Simulation summary

Task: estimate the r2SCAN meta-GGA result for the (110) surface of Ca5As4P4 in #12 (outermost layer half a plane of Ca, subsurface As).
Answer: calculated surface band gap 0.97 eV

Q: What does r2SCAN+rVV10 give for the (010) surface of HgCd2Te2Se in #36 (outermost layer HgTe2Se, subsurface 2 Cd)?
A: The mean tensile surface stress (τ11 + τ22)/2 is 0.3 N/m.

Q: What does r2SCAN meta-GGA give for a self-trapped hole polaron in Cu2HgSiSe2S2 in #42 (remark: no self-trapped carrier was found)?
A: The energy gain upon self-trapping is 0.00 eV.

Task: estimate the r2SCAN with HSE06 band edges result for a copper self-interstitial in chalcopyrite CuGaS2 (in the growth that favours it most) (remark: further charges may be stable).
Answer: defect formation energy of the +1 charge state for EF at the valence band edge 0.71 eV and defect formation energy of the -1 charge state for EF at the valence band edge 4.85 eV